First-principles data

Task: estimate the DD-PBE0 on HSE06 geometries result for the boron interstitial (Bᵢ) in 4H-carborundum (P6₃mc) (4H polytype, charge 0, spin 1/2, about Cs symmetry, nucleus: Si with 4 C at 1.86 to 1.90 Å, 4.38 Å from the atom with the most spin, mean of 2 alike) (remark: this charge is never the stable one; rough, as it's sensitive to the k-mesh; the isotropic part lacks core polarization).
Answer: isotropic ²⁹Si hyperfine coupling a -12.9 MHz and axial ²⁹Si hyperfine coupling b (A∥ = a + 2b) -1.01 MHz

Task: estimate the DD-PBE0 on HSE06 geometries result for a chromium atom occupying a silicon lattice site (CrSi) in β-trisilicon tetranitride (P6₃/m) (charge +1, spin 1/2, about Cs symmetry, nucleus: Si with 4 N at 1.72 to 1.76 Å, 3.11 Å from the atom with the most spin, mean of 2 alike) (remark: the isotropic part lacks core polarization).
Answer: isotropic ²⁹Si hyperfine coupling a -2.99 MHz and axial ²⁹Si hyperfine coupling b (A∥ = a + 2b) -0.64 MHz

Task: estimate the DD-PBE0 on HSE06 geometries result for the hydrogen interstitial adjacent to a substitutional gold atom (Hᵢ–Au_{Si}) in elemental silicon (Si) (charge +1, spin 1/2, about C1 symmetry, nucleus: Si with 4 Si at 2.36 to 2.37 Å, 3.8 Å from the atom with the most spin) (remark: the isotropic part lacks core polarization).
Answer: isotropic ²⁹Si hyperfine coupling a -13.3 MHz and axial ²⁹Si hyperfine coupling b (A∥ = a + 2b) -3.84 MHz

Task: estimate the HSE06 result for a fluorine atom occupying an oxygen lattice site (FO) in hafnon (hafnium orthosilicate) (charge 0, spin 1/2, about Cs symmetry, nucleus: Si with 4 O at 1.64 to 1.66 Å and 1 Si at 2.66 Å, 2.66 Å from the atom with the most spin) (remark: this charge is never the stable one; the isotropic part lacks core polarization).
Answer: isotropic ²⁹Si hyperfine coupling a 0.15 MHz and axial ²⁹Si hyperfine coupling b (A∥ = a + 2b) -7.31 MHz

Task: estimate the DD-PBE0 on HSE06 geometries result for a vacancy of N in Si2N2O (Cmc21) (charge +2, spin 1/2, about C1 symmetry, nucleus: Si with 1 O at 1.62 Å and 3 N at 1.71 to 1.75 Å, 2.91 Å from the atom with the most spin) (remark: this charge is never the stable one; the isotropic part lacks core polarization).
Answer: isotropic ²⁹Si hyperfine coupling a -12.8 MHz and axial ²⁹Si hyperfine coupling b (A∥ = a + 2b) -1.30 MHz

Task: estimate the PBEsol on HSE06 geometries result for P on Si's site in alpha-quartz SiO2 (P3221) (charge 0, spin 1/2, about C2 symmetry, nucleus: Si with 4 O at 1.60 to 1.62 Å, 4.5 Å from the atom with the most spin, mean of 2 alike) (remark: this charge is never the stable one; the isotropic part lacks core polarization).
Answer: isotropic ²⁹Si hyperfine coupling a 0.71 MHz and axial ²⁹Si hyperfine coupling b (A∥ = a + 2b) -0.19 MHz